Ba3GaTiN4 (Cmcm) | r2SCAN meta-GGA (remark: the magnetic order is undecided) | largest atomic moment 0.04 μB | magnetisation 0.04 T | size of the spin polarisation at Fermi level 10 %
PbTiO2 (P2/c) | r²SCAN+U+rVV10 | magnetic moment 0.00 μB/atom
Fe4S3 (P6_3, #173) | r²SCAN+rVV10 | largest atomic moment 2.95 μB | magnetisation 0.00 T | lead of parallel spins over the best other order -100 meV per magnetic atom
LiCu2FeAl2O6 (R-3m) | r²SCAN+U | volume 9.7 Å³/atom
RuSnSi2As5 (Pca2_1, #29) | r²SCAN+rVV10 | volume 20.5 Å³/atom
Cu3SnO4 (C2/m, #12) | r²SCAN+U+rVV10 | largest atomic moment 0.68 μB | magnetisation 0.00 T | lead of parallel spins over the best other order -5 meV per magnetic atom
Co2VO5 (Cc, #9) | r²SCAN+U | calculated band gap 0.84 eV
La3Y2Si5 (Pnma, #62) | r2SCAN meta-GGA | formation energy -0.82 eV/atom